DFT results

[HSE06-D3//r²SCAN+rVV10] OCH3 adsorbed on α-cristobalite SiO2(101) with 4.9 single silanols per nm², coverage 0.61 per nm², intact (remark: the same calculation in r2SCAN+rVV10 missed its lab check): E_ad (negative values indicate attraction to the surface) = -0.53 eV
[rev-vdW-DF2] SiMe2(NMe2)2 adsorbed on bare Mo(110), not dissociated, surface concentration 0.89E14 cm-2 (remark: the same calculation in r2SCAN+rVV10 missed its lab check; at best metastable, as a reacted form is lower in r2SCAN+rVV10): E_ad (negative values indicate attraction to the surface) = -1.55 eV